First-principles data

With DD-PBE0 on HSE06 geometries, we obtain for the Mg–Sc complex (MgSi–ScSi) in 4H-SiC (4H polytype, charge +1, spin 2, on the hexagonal site of Si and the quasi-cubic site of Si, about Cs symmetry, nucleus: Si with 4 C at 1.86 to 1.89 Å, 5.98 Å from the atom with the most spin, mean of 2 alike) (remark: the ground state is unsure; the isotropic part lacks core polarization) an isotropic ²⁹Si hyperfine coupling a of 7.05 MHz and an axial ²⁹Si hyperfine coupling b (A∥ = a + 2b) of -0.49 MHz. Calculations on the reaction SnH4(g) + H* → SnH3* + H2(g) (exchange with a surface group; the two bonds swap partners) at a surface Ge atom on H-terminated Ge(001)-(2×1) (2.56 nm² cell) with transition-state theory on HSE06-D3(BJ)//r²SCAN+rVV10 with a ωB97M-V cluster correction (remark: not checked against measurements) yield a log10 of the rate of crossing the barrier in s⁻¹ (from the gas at 1 Torr, per free site, 300 °C) of -12.8, a log10 of the rate of crossing the barrier in s⁻¹ (from the gas at 1 Torr, per free site, 400 °C) of -10.4, a log10 of the rate of crossing the barrier in s⁻¹ (from the gas at 1 Torr, per free site, 500 °C) of -8.7, a log10 of the rate constant of crossing the barrier in s⁻¹ (from the adsorbed state, 300 °C) of -5.9, a log10 of the rate constant of crossing the barrier in s⁻¹ (from the adsorbed state, 400 °C) of -3.3 and a log10 of the rate constant of crossing the barrier in s⁻¹ (from the adsorbed state, 500 °C) of -1.3. With optB88-vdW//rev-vdW-DF2, we obtain for CCHCHCO* → CCHCHC* + O* on Ir(100) (remark: not checked against measurements) a reaction energy (each species adsorbed separately) of 0.21 eV. Calculations on the reaction Mo(CH2CHCH2)Cp(CO)2* → Mo(CH2CHCH2)Cp(CO)* + CO* on Mo(321) precovered with 10.8 O per nm² (1.67 nm² cell) with harmonic transition-state theory on rev-vdW-DF2 (remark: this method missed its lab check on clean surfaces' barriers; the barrier may be far too high, as the path may not begin at the reactant's lowest pose; the saddle has no imaginary mode on a rigid slab; may be too fast, as any rise to the separated fragments isn't counted) yield a log10 of the reaction probability per collision from the gas (300 °C, if the layer doesn't block it) of -12.0. Calculations on the TS of the ligand exchange SiF(CH$_3$)$_3$(g) + Al(CH$_3$)$_3$(g) → Si(CH$_3$)$_4$(g) + Al(CH$_3$)$_2$F(g) (singlet path) with ωB97X-D3(BJ) yield a Al-F distance (forming bond) of 1.80 Å and a Al-F Mayer bond order (forming bond) of 0.57. Calculations on SiCl$_3$ on the Si-terminated (111) surface of NiSi$_2$ precovered with 5.2 Cl/nm² (1.15 nm² cell) with optB88-vdW//rev-vdW-DF2 (remark: the same calculation in rev-vdW-DF2 missed its lab check on clean surfaces) yield a formation energy (against HCl(g), SiH4(g) and H2(g)) of -3.04 eV and a change in adsorption energy from the clean surface (positive if weaker) of 0.44 eV. With hybrid DFT (HSE06), we obtain for the Mg–Si complex (MgGa–SiGa) in β-Ga$_2$O$_3$ [#12] (charge +1, spin 1/2, on the Ga site with 4 O at a mean 1.84 Å and the Ga site with 6 O at a mean 2.00 Å, about C1 symmetry, nucleus: Ga with 4 O at 1.81 to 1.92 Å, 1.92 Å from the atom with the most spin) (remark: the isotropic part lacks core polarization) an isotropic ⁶⁹Ga hyperfine coupling a of -76.4 MHz and an axial ⁶⁹Ga hyperfine coupling b (A∥ = a + 2b) of 2.01 MHz. Calculations on an Ag interstitial (Ag$_{\mathrm{i}}$) in monoclinic HfO$_2$ (charge 0, spin 1/2, about C1 symmetry, nucleus: Hf with 7 O at 2.06 to 2.27 Å and 1 Ag at 2.75 Å, 2.75 Å from the atom with the most spin) with r²SCAN on HSE06 geometries (remark: hardly checked against measurements for such a metal; this charge is never the stable one; the orbital term is left out, and may be large; the isotropic part lacks core polarization) yield an isotropic ¹⁷⁷Hf hyperfine coupling a of 2.17 MHz and an axial ¹⁷⁷Hf hyperfine coupling b (A∥ = a + 2b) of 4.03 MHz. With DFT (r2SCAN), we obtain for migration of the B interstitial in ScAl [#221] (remark: not checked against measurements; the whole cell distorts at a saddle, so it may depend much on the cell's size) a migration barrier for diffusion in three dimensions (without zero-point energy) of 0.74 eV and a migration barrier for diffusion in three dimensions (with zero-point energy) of 0.69 eV. With rev-vdW-DF2, we obtain for Rh(100) carrying a 1,3-cyclohexadiene adlayer (1.16 nm² cell, chd: 1,3-cyclohexadiene) (remark: not checked against measurements) a mean adsorption energy per adsorbate (negative if bound) (0.9 per nm²) of -2.68 eV, a mean adsorption energy per adsorbate (negative if bound) (1.7 per nm²) of -2.56 eV and a mean adsorption energy per adsorbate (negative if bound) (3.4 per nm²) of -2.00 eV. Calculations on a kink on the close-packed B-type step (triangular microfacet) on the (111) surface of Al [#225] (unreconstructed, from the vicinal (9 11 5) surface with kinks 7.1 Å apart and terraces 8.2 Å wide, for the Al atom with 10 neighbours within 3.41 Å) with DFT (PBEsol) yield an outward displacement from the bulk site (normal to the vicinal surface) of 0.18 Å and a mean change in its bond lengths from the bulk of 0.8 %. With DFT (r2SCAN), we obtain for the La–Y complex (LaZr–YZr) in ordered Hf$_{0.5}$Zr$_{0.5}$O$_2$ [#7] (an ordered alloy, in its lowest form at each charge) (remark: not checked against measurements) a relaxation volume (charge 0) of 19.5 Å³, a slope of the formation energy with tensile biaxial strain in the (001) plane (charge 0) of -309 meV/% and a slope of the formation energy with tensile strain under uniaxial stress along [100] (charge 0) of -6 meV/%. Calculations on Cu on Sn's site in rutile SnO2 [P42/mnm] (net spin 4 μB at charge +1 and 3 μB at charge 0, in a metastable form at charge 0) with DD-r²SCAN (remark: the spin is unsure; such values missed their lab check) yield a vertical emission energy if radiative (electron capture at charge +1) of 1.76 eV and a vertical photoionization energy (hole release from charge +1) of 2.23 eV. With RPBE//r²SCAN+rVV10, we obtain for the etch step (*O)SiF3 + HF(g) + H2O(g) → *OH + H2O(g) + SiF4(g) (HF breaking the last Si-O back bond, with H2O as the proton's relay; once the site has reacted with 1 HF) on amorphous SiO2 with 4.1 OH per nm² (at a site where one Si atom starts bonded to F at 1.56, F at 1.57, F at 1.57, O at 1.59 Å, 1.45 nm² cell) (remark: r2SCAN+rVV10 missed its lab check on barriers; a barrierless path may exist; one patch of a glass that a learned potential made; one site of one small amorphous model; the surface is metastable, as it has a lower form) a reverse barrier (from the adsorbed products) of 0.56 eV. Calculations on the surface reaction BH$_3$_ads → BH$_2$_ads + H_ads on Ru(0001) with 23.6 × 10¹⁴ cm⁻² of preadsorbed B (1.02 nm² cell) with harmonic transition-state theory on rev-vdW-DF2 (remark: this method missed its lab check on clean surfaces' barriers; the surface itself rearranges; the layer rearranges into a lower form than its reference; the layer has a lower arrangement that the search missed; the saddle has no imaginary mode on a rigid slab; counts from the reactant's rearranged layer; the top may be too high, as its layer is in a higher form than the reactant's; the search may have missed a lower arrangement of the layer) yield a log10 of the forward rate constant in s⁻¹ (200 °C) of 9.5, a log10 of the forward rate constant in s⁻¹ (300 °C) of 10.1 and a log10 of the forward rate constant in s⁻¹ (400 °C) of 10.5. With r²SCAN on HSE06 geometries, we obtain for a Nb atom occupying a Si lattice site (NbSi) in β-Si$_3$N$_4$ (charge 0, spin 1/2, about Cs symmetry, nucleus: Si with 4 N at 1.71 to 1.76 Å, 3.0 Å from the atom with the most spin, mean of 2 alike) a net spin on the atom (in its Voronoi cell) of 0.019 electrons. Calculations on an In atom (bonded to 6 O at 2.06 to 2.34 Å) in non-crystalline In–Ga–Zn oxide with [In]:[Ga]:[Zn] = 1:2:1 (defect-free, quenched sample 7) with LAK on r²SCAN geometries (remark: such values missed their lab check, which had only other elements; a learned potential made the glass) yield a quadrupole coupling C_Q of ¹¹⁵In of 215 MHz. Calculations on In2O3 (Ia-3) with Se on 6.25% of the In sites (1.9×10²¹ cm⁻³) (periodic array of neutral dopants, site beside 6 O, at the undoped r2SCAN lattice, site symmetry 1, no spin-orbit coupling) with HSE06 on r²SCAN geometries (remark: not checked against measurements; another form is close in energy, and other methods may prefer it) yield a computed mean energy of the second-lowest impurity band in the gap (above the valence band edge) of 0.65 eV, a computed bottom of the second-lowest impurity band in the gap (above the valence band edge) of 0.40 eV, a computed top of the second-lowest impurity band in the gap (above the valence band edge) of 0.69 eV, a filling of the second-lowest impurity band in the gap of 100 %, a share on Se of the second-lowest impurity band in the gap of 18 % and a share on Se's neighbors of the second-lowest impurity band in the gap of 64 %. With r²SCAN with HSE06 band edges, we obtain for a La atom occupying a Zn lattice site (LaZn) in ordered Mg$_{0.25}$Zn$_{0.75}$Se [#215] (an ordered alloy, with the pure elements as reservoirs) (remark: not converged with the cell's size; not checked against measurements) a formation energy with Fermi level in mid gap of -1.94 eV and a most stable charge with Fermi level in mid gap of 1 e. Calculations on the reaction B-N + HCl → B-Cl + H-N of one molecule with one B-N bond in amorphous sp²-BN (at one 1.44 Å bond picked for a low transition state, with the attacked B bonded to 3 N, and the leaving N to 3 B at angles of 106° and 112° to the bond) with r²SCAN+rVV10 (remark: the glass is a bond-switching model) yield a zero-point correction to the energy of the molecule beside the bond before it reacts (relative to the free gas and the empty glass) of 0.04 eV and a zero-point correction to the reaction energy (from the free gas and the empty glass) of 0.15 eV. With r²SCAN with HSE06 band edges, we obtain for an Au interstitial (Au$_{\mathrm{i}}$) in ferroelectric LiNbO$_3$ (with the pure elements as reservoirs) (remark: a lower state may be missing; the guest may have taken a host atom's site; not checked against measurements) a formation energy with Fermi level in mid gap of 3.33 eV and a most stable charge with Fermi level in mid gap of 1 e. Calculations on PtSSe(Se-Pt-S)/HfS$_2$ on sliding AbC AbC → AbC BcA, PtSSe on top and its atoms listed from the bottom (sites lettered from the bottom, anions in capitals, strained to a common lattice) with r²SCAN+rVV10 (remark: not checked against measurements) yield an interlayer binding energy (in AbC AbC stacking) of 17.88 meV/Å², a sliding barrier (out of AbC AbC stacking) of 20.30 meV per unit cell, a sliding barrier per area (out of AbC AbC stacking) of 1.792 meV/Å², a sliding barrier (out of AbC BcA stacking) of 9.46 meV per unit cell and a peak interlayer shear stress (out of AbC AbC stacking) of 406 MPa. With PBE0-D3(BJ) on r²SCAN+rVV10 geometries, we obtain for the reaction Si-O + H2S → Si-SH + H-O of one molecule with one Si-O bond in p-OSG (SiCOH) with 2 CH3 per 3 Si (cell composition Si$_{27}$C$_{18}$O$_{45}$H$_{54}$) (at one 1.62 Å bond picked as typical, with the attacked Si bonded to 3 O and 1 C, and the leaving O to 2 Si at an angle of 141° to the bond) (remark: the glass is a bond-switching model) a computed gap of the cell at Γ (before the molecule comes) of 7.82 eV, a computed gap of the cell at Γ (with the molecule beside it, before it reacts) of 6.43 eV, a computed gap of the cell at Γ (at the transition state) of 6.04 eV and a computed gap of the cell at Γ (in the product) of 6.57 eV. Calculations on a vacant N site near the interface of SiO$_2$ on both polar faces of Al$_{0.25}$Ga$_{0.75}$N (5.9 Å into the Al0.25Ga0.75N from interface 2, the N face, (000-1), of Al0.25Ga0.75N against SiO2, at a site bonded to 2 Al + 2 Ga) with HISS (remark: one site in one model; not converged with the cell's size; an unsure charge correction; the same calculation in HSE06 missed its lab check) yield an effective correlation energy U (charge +2) of 0.02 eV and an effective correlation energy U (charge +1) of 2.28 eV. Calculations on a Zn atom (bonded to 4 O at 1.94 to 2.03 Å) in a-GaZnO (Ga:Zn = 2:1) (defect-free, quenched sample 3) with LAK on r²SCAN geometries (remark: such values missed their lab check; a learned potential made the glass) yield a quadrupole coupling C_Q of ⁶⁷Zn of -19.0 MHz. With r²SCAN molecular dynamics, we obtain for the recoil ejection of Cu from the surface of bare Cu(100) (kick 50° from the outward normal at a random open azimuth to the Cu atom, which has 8 Cu-Cu bonds to the surface and is outermost, 1.01 nm² cell at 0 K, one trajectory after a recoil of 8.799 eV) (remark: may be off, as the trajectory didn't conserve energy well) a force pulling the Cu back (at 15.43 fs) of 0.45 eV/Å, a force pulling the Cu back (at 32.56 fs) of -0.35 eV/Å, a force pulling the Cu back (at 46.33 fs) of 0.73 eV/Å, a force pulling the Cu back (at 62.44 fs) of 1.31 eV/Å, a force pulling the Cu back (at 81.45 fs) of 1.53 eV/Å and a force pulling the Cu back (at 101.61 fs) of 1.42 eV/Å. With hybrid DFT (HSE06), we obtain for Ga on Zr's site next to Nb on Zr's site in monoclinic ZrO2 [P21/c] (charge +1, spin 1/2, about C1 symmetry, nucleus: Nb with 7 O at 1.93 to 2.31 Å, part of the defect, 4.1 Å from the atom with the most spin) (remark: transition-metal guests' couplings missed their lab check; a lower, rearranged state exists) a principal ⁹³Nb hyperfine value (smallest in size) of 0.38 MHz, a principal ⁹³Nb hyperfine value (middle in size) of 0.56 MHz, a principal ⁹³Nb hyperfine value (largest in size) of 1.51 MHz and a core-polarization part of the isotropic ⁹³Nb hyperfine coupling of 0.03 MHz. Calculations on near-interface P_Si in SiO$_2$/4H-SiC (polar faces) (0.8 Å into the 4H-SiC from interface 1, the Si face, (0001), of 4H-SiC against SiO2) with TASK (remark: one site in one model; shallow levels aren't counted) yield a stable charge with the Fermi level at the VBM of 4H-SiC of 1 e and a stable charge with the Fermi level at the CBM of 4H-SiC of -1 e. With DFT (PBEsol), we obtain for a 4-atom Mn cluster on bare InP(110) (lowest form found, unreacted with the surface) (remark: the same calculation in r2SCAN+rVV10 missed its lab check; an atom lies within the surface; includes a change of depth between the clusters; rests on an intact structure that is metastable against reacting with the surface; its magnetic state differs between methods) an energy to split into adsorbed clusters of 2 and 2 atoms of 1.92 eV. With r²SCAN+rVV10, we obtain for the reaction Si-OH + HBr → Si-Br + H2O of one molecule with one Si-OH bond in a-SiO$_2$ with OH:Si = 1:6 (Si$_{36}$O$_{75}$H$_6$ cell) (at one 1.61 Å bond picked as typical, with the attacked Si bonded to 4 O, and the leaving O to 1 H and 1 Si at an angle of 121° to the bond) (remark: the glass is a bond-switching model) a computed gap of the cell at Γ (before the molecule comes) of 6.28 eV, a computed gap of the cell at Γ (with the molecule beside it, before it reacts) of 5.71 eV and a computed gap of the cell at Γ (in the product) of 5.55 eV. Calculations on a Co atom occupying a Zn lattice site (CoZn) in wurtzite ZnO [#186] (neutral, 3 unpaired electrons, 1e20 defects/cm³) with PBEsol (partly with r²SCAN force constants) + T-matrix and Boltzmann transport (remark: the same calculation in r2SCAN missed its lab check; leaves out scattering by the defect's spin or reorientation; the change in the bonds probably reaches beyond the atoms calculated; sensitive to a small gap between the defect's levels) yield a mean phonon-defect scattering rate from the mass change alone (1.5 THz) of 0.010 ns⁻¹, a mean phonon-defect scattering rate from the mass change alone (2 THz) of 0.038 ns⁻¹, a mean phonon-defect scattering rate from the mass change alone (3 THz) of 0.52 ns⁻¹ and a mean phonon-defect scattering rate from the mass change alone (4 THz) of 0.86 ns⁻¹. Calculations on perovskite BaTiO$_3$ with 1 W substituting for Ti and 1 Ba vacancy per 8 formula units (lowest arrangement found, stress-free, space group R3m, pseudocubic axes a ≤ b ≤ c, single domain at 0 K and fixed strain) with DFT (LDA) (remark: the same calculation in r2SCAN+rVV10 missed its lab check; the field probably drives it into or near another form; the cell is polar, so this may be a frozen ferroelectric's response) yield a permittivity between fields of ±1 MV/cm (along c) of 117, a polarization induced by 1 MV/cm (along c, in the stiffer sense) of 6.18 μC/cm², an energy density stored at 1 MV/cm (along c, in the stiffer sense) of 2.82 J/cm³, a polarization induced by 1 MV/cm (along c, in the softer sense) of 14.42 μC/cm² and an energy density stored at 1 MV/cm (along c, in the softer sense) of 7.10 J/cm³.